Simulation summary

Be on B's site next to a vacancy of N in h-BN (P63/mmc) (at the measured lattice, charge +2) was studied in DFT-r2SCAN (remark: such values missed their lab check, which had only other elements), where its B 1s binding energy shift from the defect-free crystal in the initial-state approximation, for one atom 3.5 Å from the defect centre (lower value of 2 site types at this distance) equals 1.77 eV, its initial-state B 1s core-level binding energy shift relative to the pristine crystal for an atom 3.5 Å from the defect center (higher value of 2 inequivalent site types at that distance) equals 2.30 eV, its initial-state B 1s core-level binding energy shift relative to the pristine crystal for an atom 3.6 Å from the defect center equals 0.99 eV, its initial-state B 1s core-level binding energy shift relative to the pristine crystal for an atom 3.8 Å from the defect center equals 2.38 eV and its initial-state B 1s core-level binding energy shift relative to the pristine crystal for an atom 4.1 Å from the defect center equals 0.92 eV.